Computed values

copper (Cu) (Fm-3m, no. 225), unsupported 3.1-nm-thick nanosheet with (111) faces, made, 15 atomic planes, ordered array of 9 O adatoms per nm² on the upper surface by RPBE on rescaled r2SCAN geometries (remark: not checked against measurements) → E_ads per O atom (vs. ½ O2, negative = exothermic, ZPE excluded) -0.75 eV
OH-functionalized amorphous InGaZnO4 (6.9 groups/nm²), reaction O-H* + ZnMe2 → O-ZnMe* + CH4 (first ligand exchange), computational cell spanning 1.16 nm^2 by r2SCAN+rVV10 (remark: one patch of a glass that a learned potential made) → highest occupied level of the slab relative to the vacuum level before the reaction -5.86 eV, pre-reaction slab LUMO (vs. vacuum) -3.99 eV, Δμ_z per cell at the TS relative to the surface before reaction (z along the outward normal) 0.26 e Å
clean GaN(10-10), ordered monolayer of the thiol C12H10S (R-SH → RS* + H*, R = biphenyl-4-yl, H* on a surface anion), 3.04 × 10¹⁴ molecules/cm², 1 per cell by rev-vdW-DF2 (remark: this kind of calculation missed its lab check; such tilts were far too large) → chain tilt with respect to the substrate normal 49 °
reaction RhCp(CO)2* + O* → RhCp(CO)* + CO2* on Rh(211) precovered with 7.9 O per nm², periodic surface cell of 1.78 square nanometres by rev-vdW-DF2 (remark: this method missed its lab check on clean surfaces' barriers; the layer rearranges into a higher form than its reference, and a lower one may exist; the clean surface's value is doubtful; the barrier may be too low, as DFT didn't follow the whole path; the clean surface was searched harder than the layer; the clean surface's cell may differ in width) → ΔΔE_TS (covered − clean, each vs. gas phase) 3.40 eV
bilayer of GaSe-type GaInS2 (S-In-Ga-S from the bottom) on SnS2 in AbC BccB stacking, stacking listed bottom to top, anions in uppercase, layers strained to a common in-plane lattice constant by HSE06 on r2SCAN+rVV10 geometries (remark: not checked against measurements) → calculated energy gap 2.06 eV
ordered Hf0.5Zr0.5O2 (Pc, no. 7), Al-for-Hf substitution complexed with an Al-for-Zr substitution, polar orthorhombic phase, Hf and Zr in alternate (001) planes, charge -1, spin 1/2, about C1 symmetry, nucleus: Zr with 7 O at 2.01 to 2.40 Å, 2.4 Å from the atom with the most spin by HSE06 (remark: this charge is never the stable one; the isotropic part is numerically unsure by about 3 MHz; the isotropic part lacks core polarization) → zirconium-91 principal hyperfine coupling (smallest in magnitude) 5.11 MHz, intermediate-magnitude principal value of the ⁹¹Zr hyperfine tensor 5.73 MHz, ⁹¹Zr principal hyperfine coupling constant of largest magnitude 6.10 MHz
In-Ga-Zn oxide (amorphous, 3:1:1 metal atomic ratio), O atom (bonded to 2 In, 1 Ga and 1 Zn; 3.78 Å from the defect) at an O vacancy with one H 2.8 Å away (charge -1; as H on metal; the missing O was bonded to 3 In; the metals nearest to the vacant site are In at 1.6 Å, In at 1.8 Å, In at 2.3 Å, In at 3.2 Å and Ga at 3.6 Å) by r²SCAN (remark: such values missed their lab check; a learned potential made the glass; it may ionize in a larger cell; metals trap two of the electrons, and in HSE06 such forms are almost never as stable as charge +1) → ¹⁷O C_Q 1.81 MHz, η (EFG) 0.51
Hf adatom on free-standing O-doped 1H-MoTe2 monolayer (one upper-face Te replaced by O) by RPBE on r2SCAN+rVV10 geometries (remark: the same calculation in r2SCAN+rVV10 missed its lab check; the top is a crossing of two electronic states; the atom pulls one of the sheet's from its place) → E_TS − E_free atom for penetration through the sheet -1.18 eV, energy change from an adatom on the pristine sheet to the transition state for crossing the sheet 0.12 eV
gas-phase protolysis MgCp2 + HI → MgCpI + CpH by transition-state theory with Eckart tunneling on ωB97M-V//ωB97X-D3(BJ) (remark: this method missed its lab check on rates) → log10 k at 100 °C (high-pressure limit, k in cm³ molecule⁻¹ s⁻¹) -18.1, log10 k at 200 °C (high-pressure limit, k in cm³ molecule⁻¹ s⁻¹) -17.0, log10 k at 300 °C (high-pressure limit, k in cm³ molecule⁻¹ s⁻¹) -16.2, log10 k at 400 °C (high-pressure limit, k in cm³ molecule⁻¹ s⁻¹) -15.7
rhodium silicide (RhSi) (Pnma, no. 62), ruthenium impurity atoms dissolved, chemical potentials bounded by the elemental phases or spontaneous vacancy formation, competing compounds not considered by optB86b-vdW on r2SCAN geometries (remark: the same calculation in r2SCAN missed its lab check) → equilibrium activation energy Q for diffusion via Rh vacancies in the Rh-rich limit, measured from its lowest-energy site 5.41 eV, activation energy for Rh-vacancy-mediated diffusion at equilibrium under Si-rich conditions, referenced to the most stable site 3.84 eV
TiN(001)/a-Ta2O5/TiN(001) (+5.2 O/nm²), added N atom (bonded to 1 Ti at 1.77 Å and 1 Ta at 1.88 Å with an angle of 169°; 2.0 Å into the amorphous Ta2O5 from the electrode's outer plane) at N on O's site (2.0 Å into the amorphous Ta2O5 from the electrode's outer plane) in a stack by r²SCAN (remark: one small model of the interface) → Bader partial charge q of nitrogen (ground state) -1.30 e, core-hole-induced increase in on-site electron occupation for bands within about 1 eV of E_F 0.00
amorphous oxide of In and Zn in the atomic ratio 1:3, O atom (bonded to 4 Zn; to 1 In and 3 Zn without the defect; 3.90 Å from the defect) at interstitial H (charge -1; as a hydroxyl; nearest metals Zn at 2.3 Å, Zn at 2.4 Å, Zn at 2.4 Å, In at 2.7 Å and Zn at 2.8 Å) by LAK on r2SCAN geometries (remark: such values missed their lab check; a learned potential made the glass; it may ionize in a larger cell; metals trap two of the electrons, and in HSE06 such forms are almost never as stable as charge +1; includes a lasting rearrangement of the glass) → ¹⁷O C_Q -1.24 MHz
monoclinic hafnium oxide, Rh interstitial defect, lowest-energy structure taken separately for each charge by r²SCAN (remark: not checked against measurements) → transition level (+1/-1) above E_v 3.38 eV, pressure dependence of the (+1/-1) level above E_V, d(E_T − E_V)/dP -1 meV/GPa, linear pressure coefficient of E_CBM − ε(+1/-1) 7 meV/GPa
SiO2(101) (α-cristobalite, 4.9 single silanols/nm²), band of the O-H stretch of weakly hydrogen-bonded OH bonded to Si (the higher in wavenumber of 2 such; one mode per cell) at the reacting site before the step O-H* + Ir(MeCp)(chd) → O-Ir(chd)* + MeCpH (chd = 1,3-cyclohexadiene), slab model with a cell area of 1.6 nm² by PBEsol (remark: not checked against measurements; rough, from few k-points) → sum of the two in-plane components of the infrared intensity per cell 400 km/mol
the reaction Ir(Me-amd)(CO)2* → Ir(CO)2* + Me-amd* on Ir(111) precovered with 6.2 CH3 per nm², 1.61 nm² cell, Me-amd: N,N'-dimethylacetamidinate by harmonic transition-state theory on rev-vdW-DF2 (remark: this method missed its lab check on clean surfaces' barriers; a lower path may have been missed; the saddle is mainly another motion than the bond's breaking; may be too fast, as any rise to the separated fragments isn't counted) → log10 of the forward rate coefficient in s⁻¹ at 200 °C -1.2, log10 of the forward rate coefficient in s⁻¹ at 300 °C 1.0, log10 of the forward rate coefficient in s⁻¹ at 400 °C 2.6, log10 of the reactive sticking probability at 300 °C, assuming no blocking by the layer -4.9
corundum (alumina), C-for-Al substitution complexed with a Cl-for-O substitution, charge +1, spin 1/2, about C1 symmetry, nucleus: O with 1 C at 1.41 Å and 3 Al at 1.90 to 2.17 Å, 1.41 Å from the atom with the most spin by HSE06 → isotropic part of the ¹⁷O hyperfine tensor -31.3 MHz, anisotropic ¹⁷O hyperfine coupling constant b (A∥ = a + 2b) -11.5 MHz, ¹⁷O NQCC -7.88 MHz, quadrupole asymmetry parameter 0.38, spin-up minus spin-down electron count in the atom's Voronoi cell 0.058 electrons, s contribution to the site's PAW-sphere spin magnetisation 0.003 electrons
non-crystalline Nb2O5, reaction Nb-O + CH3OH → Nb-OCH3 + H-O of one molecule with one Nb-O bond, one typical bond, r = 2.05 Å, θ(Nb–O–Nb) = 110°, nearest neighbors of attacked Nb: 7 O, of leaving O: 2 Nb by r2SCAN+rVV10 (remark: not checked against measurements; a learned potential made the glass; other bonds change too; the search is unsure in glasses with a metal) → E(pre-reaction complex) − E(empty glass) − E(free molecule) -0.62 eV
adsorbate-free Pt (111) facet, As atom (bonded to 3 H, and to Pt of the surface) of intact adsorbed AsH3, coverage = 0.94/nm2 by r2SCAN ΔSCF on r2SCAN+rVV10 geometries (remark: its lab check passed, but had no case like this; its calibration, in a metal, may not carry over; at best metastable, as a reacted form is lower) → As 3d5/2 core-level binding energy (CLBE, Fermi-level reference, aligned to one measured peak) 42.62 eV
bare GaAs(110), etch step (*As)2(*AsBr)GaBr → the surface without it + GaBr(g) (GaBr leaving; once the site has reacted with 1 Br2), 1.35 nm² cell by RPBE//r2SCAN+rVV10 (remark: not checked against measurements) → reaction energy to separated products 1.30 eV, E_des of the gaseous product 0.46 eV
reaction Ru(acac)2(CO)2* → Ru(acac)2(CO)* + CO* on Al-terminated RuAl(100) precovered with 22.3 Ru per nm², 1.61 nm² cell, acac: acetylacetonate by r2SCAN+rVV10//rev-vdW-DF2 (remark: the same calculation in rev-vdW-DF2 missed its lab check on clean surfaces' barriers; may include the slab's own magnetism; the program warned about an electronic state; the search may have missed a lower arrangement of the layer) → E_a from the adsorbed reactant 1.19 eV, E_a,app (from the gas-phase reactant) -4.35 eV
Cl_N substitutional defect at the Σ5 (210)[001] STGB in B1-type TiN, A = 0.80 nm² per solute by RPBE (remark: not checked against measurements) → ΔW_sep per solute atom (Rice-Wang), as-cleaved solute site, negative for embrittlement -1.55 eV
RuSi (Pm-3m), randomly placed C atoms on Ru sites, 6.1 per 100 lattice sites, or 12% of the Ru sites by PBEsol (remark: the lattice partly rebuilt itself on relaxing) → shortest C–C distance 2.69 angstrom, closest C···Ru contact 2.06 angstrom, closest C···Si contact 1.74 angstrom, shortest Ru–Ru distance 2.73 angstrom, closest Ru···Si contact 2.25 angstrom, shortest Si–Si distance 2.45 angstrom
3C-silicon carbide, Rh-for-Si substitution, overall spin moment 0 μB when the defect charge is +1, 1 μB when it is 0 by DD-r2SCAN (remark: the carrier changes its orbital on the way; such barriers missed their lab check, and real ones can be far lower) → Marcus barrier for conduction-band electron capture by the +1 charge state 0.18 eV, height of the crossing point above the initial-state minimum in the configuration coordinate diagram, hole capture at q = 0 2.31 eV, Marcus barrier for valence-band hole capture by the 0 charge state 1.89 eV
diffusion of the pair of substitutional Cl and a vacancy on Si sites in bulk CoSi2 by RPBE (remark: the same calculation in r2SCAN missed its lab check) → E_mig 1.61 eV